Calculated properties

* C16H12Se2 [P21/c]: rVV10 cell volume per atom 11.0 Å^3/atom
* LaPd [Pnma]: rVV10 N(E) within ~0.2 eV of E_F 0.756 states/eV per atom
* Br2Mn [C2/m, #12]: rVV10 orientationally averaged effective hole mass (harmonic average) 0.965 m_e, maximum site-projected spin moment 4.487 Bohr magnetons [lab value: Br2Mn (CdI2 type, P-3m1): ordered moment = 5 μB (for Mn)]
* Cu4PdSn [C2, #5]: HSE06 softest optical mode frequency at q = 0 (negative if unstable) 81.92 cm^-1
* Au2CdZn [I4/mmm]: vdW-DF3-opt2 N(E) within ~0.2 eV of E_F 0.250 states/eV per atom, average Fermi velocity 14.38 10⁵ m/s
* HfS4V [I-4, #82]: PET-OMat-S (machine-learned potential) incompressibility 8 GPa
* CGeSn [F222, #22]: r2SCAN energy relative to the I41md ordering 5.044 meV per atom
* Co2FeSn [P4/mmm, #123]: PBEsol+DMFT largest persistent d-electron local moment in the paramagnet 2.538 Bohr magnetons, largest instantaneous d-electron local moment 2.733 Bohr magnetons
* MnFePdNi [P2/m]: PBEsol+DMFT (remark: not the ground state) computed energy band gap 0.00 eV
* N3TaV2 [R32, #155]: LDA (remark: doubtful: it includes the strain energy of another functional's geometry) heat of formation -1.57 eV per atom
* NaCl-type CoN: PBEsol N(E) within ~0.4 eV of E_F 1.376 states/eV per atom
* PbSnTe4Zn2 [C2/m, #12]: BLYP N(E) within ~0.2 eV of E_F 0.229 states/eV per atom
* Al3O2SY9 [P-3m1, #164]: vdW-DF3-opt1 N(E) within ~0.4 eV of E_F 0.601 states/eV per atom
* Co2HfRu2Sc2Ti [P4mm, #99], shear strain of +2.25% between the [001] and [110] directions: r2SCAN mean nearest-neighbour (NN) spacing 2.668 Å, shortest Ti–X distance (X in the first shell) 2.606 Å, longest Ti–X distance (X = first-shell neighbor) 2.678 Å
* ordered GeSe0.5Te0.5, nanosheet, uniaxial Δa/a_0 = -1.5%, with a the shortest lattice vector: PET-MAD-S 1.6 (machine-learned potential) (remark: doubtful: it relaxed to a cell whose proportions differ from the given one's by over 8%) E_strained − E_unstrained 0.410 meV per atom, in-plane uniaxial stress (+ tensile, − compressive) -0.270 N/m
* Pt5Cu7 [Cm]: SevenNet-0 (machine-learned potential) modulus of rigidity (Hill average) 46.58 GPa, E_Hill 128.5 GPa, Poisson's ratio from the Hill-averaged bulk and shear moduli 0.380, v_L (polycrystal) 4.055 km s⁻¹, polycrystalline transverse sound velocity 1.787 km s⁻¹, Debye temperature from elastic constants 252.4 K